{"formula": "Ba2Cd2As3", "sg": "C2/m", "case": "electrons", "xc": "r2SCAN + spin-orbit coupling", "remark": "The undoped crystal's own electrons and holes change the coefficient by 10 μV/K or more up to 10¹⁹ per cm³ at 600 K and up to 10¹⁹ at 900 K, and the second set's often at heavier doping and lower temperature too. Those values hang on the gap, and on giving electrons and holes the same relaxation time. r2SCAN usually makes a gap too narrow. HSE06 gives these bands a gap of 0.65 eV", "600 K Seebeck coefficient when doped to 1e+18 carriers per cubic centimeter [uV/K]": -147, "600 K Seebeck coefficient when doped to 1e+19 carriers per cubic centimeter [uV/K]": -291, "600 K Seebeck coefficient when doped to 1e+20 carriers per cubic centimeter [uV/K]": -136, "600 K Seebeck coefficient when doped to 1e+21 carriers per cubic centimeter [uV/K]": -18}
{"formula": "Ba(AsF₆)F", "sg": "P-1", "case": "hole-type charge carriers", "xc": "r2SCAN + spin-orbit coupling", "600 K Seebeck coefficient when doped to 1e+18 carriers per cubic centimeter [uV/K]": 737, "600 K Seebeck coefficient when doped to 1e+19 carriers per cubic centimeter [uV/K]": 538, "600 K Seebeck coefficient when doped to 1e+20 carriers per cubic centimeter [uV/K]": 339, "600 K Seebeck coefficient when doped to 1e+21 carriers per cubic centimeter [uV/K]": 128}
{"formula": "cotunnite (PbCl2)", "sg": "Pnma", "case": "electrons", "xc": "HSE06 + spin-orbit coupling", "600 K Seebeck coefficient when doped to 1e+18 carriers per cubic centimeter [uV/K]": -769, "600 K Seebeck coefficient when doped to 1e+19 carriers per cubic centimeter [uV/K]": -570, "600 K Seebeck coefficient when doped to 1e+20 carriers per cubic centimeter [uV/K]": -373, "600 K Seebeck coefficient when doped to 1e+21 carriers per cubic centimeter [uV/K]": -180}
{"formula": "Zn3BeSe4", "sg": "P-43m", "case": "holes", "xc": "HSE06 + spin-orbit coupling", "600 K Seebeck coefficient when doped to 1e+18 carriers per cubic centimeter [uV/K]": 614, "600 K Seebeck coefficient when doped to 1e+19 carriers per cubic centimeter [uV/K]": 417, "600 K Seebeck coefficient when doped to 1e+20 carriers per cubic centimeter [uV/K]": 228, "600 K Seebeck coefficient when doped to 1e+21 carriers per cubic centimeter [uV/K]": 91}
{"formula": "rock-salt yttrium monoantimonide", "sg": "Fm-3m", "case": "n-type conduction", "xc": "r2SCAN + spin-orbit coupling", "remark": "The undoped crystal's own electrons and holes change the coefficient by 10 μV/K or more up to 10²⁰ per cm³ at 300 K, up to 10²¹ at 600 K and up to 10²¹ at 900 K, and the second set's often at heavier doping and lower temperature too. Those values hang on the overlap, and on giving electrons and holes the same relaxation time. r2SCAN can close a real gap. HSE06 gives these bands no gap", "600 K Seebeck coefficient when doped to 1e+18 carriers per cubic centimeter [uV/K]": -16, "600 K Seebeck coefficient when doped to 1e+19 carriers per cubic centimeter [uV/K]": -16, "600 K Seebeck coefficient when doped to 1e+20 carriers per cubic centimeter [uV/K]": -17, "600 K Seebeck coefficient when doped to 1e+21 carriers per cubic centimeter [uV/K]": -21}
{"formula": "KNa₂BN₂", "sg": "I4/mmm", "case": "hole-type charge carriers", "xc": "HSE06 + spin-orbit coupling", "600 K Seebeck coefficient when doped to 1e+18 carriers per cubic centimeter [uV/K]": 818, "600 K Seebeck coefficient when doped to 1e+19 carriers per cubic centimeter [uV/K]": 620, "600 K Seebeck coefficient when doped to 1e+20 carriers per cubic centimeter [uV/K]": 422, "600 K Seebeck coefficient when doped to 1e+21 carriers per cubic centimeter [uV/K]": 225}
{"formula": "CaSn₄Te₅", "sg": "Immm", "case": "hole-type charge carriers", "xc": "r2SCAN + spin-orbit coupling", "remark": "The undoped crystal's own electrons and holes change the coefficient by 10 μV/K or more up to 10¹⁸ per cm³ at 600 K and up to 10¹⁹ at 900 K, and the second set's often at heavier doping and lower temperature too. Those values hang on the gap, and on giving electrons and holes the same relaxation time. r2SCAN usually makes a gap too narrow. HSE06 gives these bands a gap of 0.40 eV", "600 K Seebeck coefficient when doped to 1e+18 carriers per cubic centimeter [uV/K]": 248, "600 K Seebeck coefficient when doped to 1e+19 carriers per cubic centimeter [uV/K]": 216, "600 K Seebeck coefficient when doped to 1e+20 carriers per cubic centimeter [uV/K]": 148, "600 K Seebeck coefficient when doped to 1e+21 carriers per cubic centimeter [uV/K]": 56}
{"formula": "perovskite calcium hafnium oxide", "case": "hole-type charge carriers", "xc": "r2SCAN + spin-orbit coupling", "600 K Seebeck coefficient when doped to 1e+18 carriers per cubic centimeter [uV/K]": 752, "600 K Seebeck coefficient when doped to 1e+19 carriers per cubic centimeter [uV/K]": 554, "600 K Seebeck coefficient when doped to 1e+20 carriers per cubic centimeter [uV/K]": 359, "600 K Seebeck coefficient when doped to 1e+21 carriers per cubic centimeter [uV/K]": 184}
{"formula": "Sr2SnSbP", "sg": "P21/m", "case": "electrons", "xc": "r2SCAN + spin-orbit coupling", "remark": "The undoped crystal's own electrons and holes change the coefficient by 10 μV/K or more up to 10¹⁸ per cm³ at 900 K, and the second set's often at heavier doping and lower temperature too. Those values hang on the gap, and on giving electrons and holes the same relaxation time. r2SCAN usually makes a gap too narrow. HSE06 gives these bands a gap of 0.83 eV", "600 K Seebeck coefficient when doped to 1e+18 carriers per cubic centimeter [uV/K]": -429, "600 K Seebeck coefficient when doped to 1e+19 carriers per cubic centimeter [uV/K]": -242, "600 K Seebeck coefficient when doped to 1e+20 carriers per cubic centimeter [uV/K]": -104, "600 K Seebeck coefficient when doped to 1e+21 carriers per cubic centimeter [uV/K]": -78}
{"formula": "NaCuO2", "sg": "C2/m", "case": "electrons", "xc": "r2SCAN + spin-orbit coupling", "remark": "The undoped crystal's own electrons and holes change the coefficient by 10 μV/K or more up to 10¹⁸ per cm³ at 600 K and up to 10¹⁹ at 900 K, and the second set's often at heavier doping and lower temperature too. Those values hang on the gap, and on giving electrons and holes the same relaxation time. r2SCAN usually makes a gap too narrow. HSE06 gives these bands a gap of 2.52 eV", "600 K Seebeck coefficient when doped to 1e+18 carriers per cubic centimeter [uV/K]": -681, "600 K Seebeck coefficient when doped to 1e+19 carriers per cubic centimeter [uV/K]": -496, "600 K Seebeck coefficient when doped to 1e+20 carriers per cubic centimeter [uV/K]": -302, "600 K Seebeck coefficient when doped to 1e+21 carriers per cubic centimeter [uV/K]": -137}
{"formula": "BiScSe3", "sg": "P21/m", "case": "holes", "xc": "HSE06 + spin-orbit coupling", "600 K Seebeck coefficient when doped to 1e+18 carriers per cubic centimeter [uV/K]": 540, "600 K Seebeck coefficient when doped to 1e+19 carriers per cubic centimeter [uV/K]": 342, "600 K Seebeck coefficient when doped to 1e+20 carriers per cubic centimeter [uV/K]": 152, "600 K Seebeck coefficient when doped to 1e+21 carriers per cubic centimeter [uV/K]": 47}
{"formula": "SrZnO2", "sg": "Pna21", "case": "electrons", "xc": "r2SCAN + spin-orbit coupling", "600 K Seebeck coefficient when doped to 1e+18 carriers per cubic centimeter [uV/K]": -452, "600 K Seebeck coefficient when doped to 1e+19 carriers per cubic centimeter [uV/K]": -259, "600 K Seebeck coefficient when doped to 1e+20 carriers per cubic centimeter [uV/K]": -97}
{"formula": "YCuSnSeS₂", "sg": "Cmcm", "case": "n-type conduction", "xc": "r2SCAN + spin-orbit coupling", "remark": "The undoped crystal's own electrons and holes change the coefficient by 10 μV/K or more up to 10¹⁸ per cm³ at 900 K, and the second set's often at heavier doping and lower temperature too. Those values hang on the gap, and on giving electrons and holes the same relaxation time. r2SCAN usually makes a gap too narrow. HSE06 gives these bands a gap of 1.69 eV", "600 K Seebeck coefficient when doped to 1e+18 carriers per cubic centimeter [uV/K]": -639, "600 K Seebeck coefficient when doped to 1e+19 carriers per cubic centimeter [uV/K]": -441, "600 K Seebeck coefficient when doped to 1e+20 carriers per cubic centimeter [uV/K]": -245, "600 K Seebeck coefficient when doped to 1e+21 carriers per cubic centimeter [uV/K]": -76}
{"formula": "HfSnO₄", "sg": "I4₁md", "case": "hole-type charge carriers", "xc": "HSE06 + spin-orbit coupling", "600 K Seebeck coefficient when doped to 1e+18 carriers per cubic centimeter [uV/K]": 655, "600 K Seebeck coefficient when doped to 1e+19 carriers per cubic centimeter [uV/K]": 457, "600 K Seebeck coefficient when doped to 1e+20 carriers per cubic centimeter [uV/K]": 263, "600 K Seebeck coefficient when doped to 1e+21 carriers per cubic centimeter [uV/K]": 100}
{"formula": "OsSbSe", "sg": "P2₁/c", "case": "hole-type charge carriers", "xc": "r2SCAN + spin-orbit coupling", "remark": "The undoped crystal's own electrons and holes change the coefficient by 10 μV/K or more up to 10¹⁸ per cm³ at 900 K, and the second set's often at heavier doping and lower temperature too. Those values hang on the gap, and on giving electrons and holes the same relaxation time. r2SCAN usually makes a gap too narrow. HSE06 gives these bands a gap of 1.63 eV", "600 K Seebeck coefficient when doped to 1e+18 carriers per cubic centimeter [uV/K]": 734, "600 K Seebeck coefficient when doped to 1e+19 carriers per cubic centimeter [uV/K]": 536, "600 K Seebeck coefficient when doped to 1e+20 carriers per cubic centimeter [uV/K]": 340, "600 K Seebeck coefficient when doped to 1e+21 carriers per cubic centimeter [uV/K]": 153}
{"formula": "SrZrTeO6", "sg": "P-31c", "case": "holes", "xc": "HSE06 + spin-orbit coupling", "600 K Seebeck coefficient when doped to 1e+18 carriers per cubic centimeter [uV/K]": 807, "600 K Seebeck coefficient when doped to 1e+19 carriers per cubic centimeter [uV/K]": 608, "600 K Seebeck coefficient when doped to 1e+20 carriers per cubic centimeter [uV/K]": 410, "600 K Seebeck coefficient when doped to 1e+21 carriers per cubic centimeter [uV/K]": 216}
{"formula": "zinc-blende mercuric selenide", "case": "hole-type charge carriers", "xc": "r2SCAN + spin-orbit coupling", "remark": "The undoped crystal's own electrons and holes change the coefficient by 10 μV/K or more up to 10¹⁹ per cm³ at 300 K, up to 10²⁰ at 600 K and up to 10²⁰ at 900 K, and the second set's often at heavier doping and lower temperature too. Those values, of which some even have their sign reversed, hang on the overlap, and on giving electrons and holes the same relaxation time. r2SCAN can close a real gap. HSE06 gives these bands no gap", "600 K Seebeck coefficient when doped to 1e+18 carriers per cubic centimeter [uV/K]": -39, "600 K Seebeck coefficient when doped to 1e+19 carriers per cubic centimeter [uV/K]": 7, "600 K Seebeck coefficient when doped to 1e+20 carriers per cubic centimeter [uV/K]": 175, "600 K Seebeck coefficient when doped to 1e+21 carriers per cubic centimeter [uV/K]": 90}
{"formula": "BaTi(AsO4)2", "sg": "C2/m", "case": "electrons", "xc": "r2SCAN + spin-orbit coupling", "600 K Seebeck coefficient when doped to 1e+18 carriers per cubic centimeter [uV/K]": -666, "600 K Seebeck coefficient when doped to 1e+19 carriers per cubic centimeter [uV/K]": -468, "600 K Seebeck coefficient when doped to 1e+20 carriers per cubic centimeter [uV/K]": -271, "600 K Seebeck coefficient when doped to 1e+21 carriers per cubic centimeter [uV/K]": -90}
{"formula": "SrAl₂Ge₂", "sg": "P-3m1", "case": "n-type conduction", "xc": "r2SCAN + spin-orbit coupling", "remark": "The undoped crystal's own electrons and holes change the coefficient by 10 μV/K or more up to 10²⁰ per cm³ at 300 K, up to 10²⁰ at 600 K and up to 10²⁰ at 900 K, and the second set's often at heavier doping and lower temperature too. Those values hang on the overlap, and on giving electrons and holes the same relaxation time. r2SCAN can close a real gap. HSE06 gives these bands no gap", "600 K Seebeck coefficient when doped to 1e+18 carriers per cubic centimeter [uV/K]": -71, "600 K Seebeck coefficient when doped to 1e+19 carriers per cubic centimeter [uV/K]": -74, "600 K Seebeck coefficient when doped to 1e+20 carriers per cubic centimeter [uV/K]": -95, "600 K Seebeck coefficient when doped to 1e+21 carriers per cubic centimeter [uV/K]": -60}
{"formula": "NaCl-type terbium mononitride", "case": "n-type conduction", "xc": "DFT-HSE06", "600 K Seebeck coefficient when doped to 1e+18 carriers per cubic centimeter [uV/K]": -513, "600 K Seebeck coefficient when doped to 1e+19 carriers per cubic centimeter [uV/K]": -318, "600 K Seebeck coefficient when doped to 1e+20 carriers per cubic centimeter [uV/K]": -140}
{"formula": "CsMo₃S₃", "sg": "P6₃/m", "case": "n-type conduction", "xc": "HSE06 + spin-orbit coupling", "600 K Seebeck coefficient when doped to 1e+18 carriers per cubic centimeter [uV/K]": -2, "600 K Seebeck coefficient when doped to 1e+19 carriers per cubic centimeter [uV/K]": -4, "600 K Seebeck coefficient when doped to 1e+20 carriers per cubic centimeter [uV/K]": -8}
{"formula": "palladium(II) sulfite (PdSO₃)", "sg": "P2₁/m", "case": "hole-type charge carriers", "xc": "r2SCAN + spin-orbit coupling", "remark": "The undoped crystal's own electrons and holes change the coefficient by 10 μV/K or more up to 10¹⁹ per cm³ at 900 K, and the second set's often at heavier doping and lower temperature too. Those values hang on the gap, and on giving electrons and holes the same relaxation time. r2SCAN usually makes a gap too narrow. HSE06 gives these bands a gap of 2.38 eV", "600 K Seebeck coefficient when doped to 1e+18 carriers per cubic centimeter [uV/K]": 728, "600 K Seebeck coefficient when doped to 1e+19 carriers per cubic centimeter [uV/K]": 530, "600 K Seebeck coefficient when doped to 1e+20 carriers per cubic centimeter [uV/K]": 334, "600 K Seebeck coefficient when doped to 1e+21 carriers per cubic centimeter [uV/K]": 155}
{"formula": "BaMg3Sn2", "sg": "C2/m", "case": "electrons", "xc": "HSE06 + spin-orbit coupling", "600 K Seebeck coefficient when doped to 1e+18 carriers per cubic centimeter [uV/K]": 18, "600 K Seebeck coefficient when doped to 1e+19 carriers per cubic centimeter [uV/K]": 18, "600 K Seebeck coefficient when doped to 1e+20 carriers per cubic centimeter [uV/K]": 16, "600 K Seebeck coefficient when doped to 1e+21 carriers per cubic centimeter [uV/K]": -11}
{"formula": "AgGa3As2Se2", "sg": "P-4m2", "case": "holes", "xc": "HSE06 + spin-orbit coupling", "600 K Seebeck coefficient when doped to 1e+18 carriers per cubic centimeter [uV/K]": 598, "600 K Seebeck coefficient when doped to 1e+19 carriers per cubic centimeter [uV/K]": 403, "600 K Seebeck coefficient when doped to 1e+20 carriers per cubic centimeter [uV/K]": 227, "600 K Seebeck coefficient when doped to 1e+21 carriers per cubic centimeter [uV/K]": 90}